Calculated properties

Task: estimate the HSE06 result for the (V_O + H) complex near the SiO2/Si0.5Ge0.5(001) interface with Si0.5Ge0.5 coherently strained to Si (0.3 angstroms inside the Si0.5Ge0.5 from interface 1) (remark: one site in one model; not checked against measurements).
Answer: E_B for H relative to H_i 8.4 Å into Si0.5Ge0.5 (E_F at Si0.5Ge0.5 VBM, E_B > 0 bound) 1.11 eV, H trapping energy relative to the H interstitial 8.4 Å into Si0.5Ge0.5 (positive = bound), E_F at the gap center of Si0.5Ge0.5 0.87 eV and binding energy (positive if bound) relative to interstitial H 8.4 Å into the Si0.5Ge0.5, Fermi level at the CBM of Si0.5Ge0.5 0.85 eV